Computed values

r2SCAN with spin–orbit coupling predicts that electron transport in GaInSe₂Te₂Zn (No. 1) has a highest power factor normalised by the relaxation time at room temperature with a Seebeck coefficient of magnitude no less than 100 microvolts per K of 1.6 ×10¹⁰ W/(m K² s), a highest power factor normalised by the relaxation time at 600 K with a Seebeck coefficient of magnitude no less than 100 microvolts per K of 14 ×10¹⁰ W/(m K² s) and a highest power factor normalised by the relaxation time at 900 K with a Seebeck coefficient of magnitude no less than 100 microvolts per K of 33 ×10¹⁰ W/(m K² s).